Calculated properties

Compound; Space group; Case; Method; Remark; Result
Mn4OsGe; Cmmm; -; hybrid DFT (HSE06); -; "density of states within about 0.4 eV of the Fermi level 0.513 states/eV per atom; spin polarisation near the Fermi level -23.46 %; largest spin moment on one atom 3.849 μB"
HfNb3V2N6; P3m1; -; DFT-PBEsol; -; density of states within about 0.4 eV of the Fermi level 0.338 states/eV per atom
luzonite Cu3AsS4; -; -; DFT (r2SCAN); -; density of states within about 0.4 eV of the Fermi level 0.168 states/eV per atom
Ti5Al2C3; R-3m; point defect Na_Ti (site 3 of 3), 1 in 20; DFT (r2SCAN); -; density of states within about 0.4 eV of the Fermi level 0.393 states/eV per atom
Au5Cu; P-62m; point defect Li_Au (next to 9 Au and 3 Cu), 1 in 30; hybrid DFT (HSE06); doubtful: the average over energy may be far from the value at the Fermi level itself, and can even change the other way; density of states within about 0.4 eV of the Fermi level 0.271 states/eV per atom
HfNi2Si2; I4/mmm; Li substituting for Si, 10% Li; DFT (r2SCAN); -; density of states within about 0.4 eV of the Fermi level 0.572 states/eV per atom
Ta2Si; I4/mcm; point defect Cd_Si, 1 in 8; r2SCAN+SOC; -; density of states within about 0.4 eV of the Fermi level 0.519 states/eV per atom
Ti5MnIr6; P2/m; Hf substituting for Ti (next to 8 Ir and 4 Ti), 1 in 10; DFT (r2SCAN); not the ground state; "density of states within about 0.4 eV of the Fermi level 0.579 states/eV per atom; spin polarisation near the Fermi level -3.16 %; net spin moment of the cell 9.189 μB; largest spin moment on one atom 3.995 μB"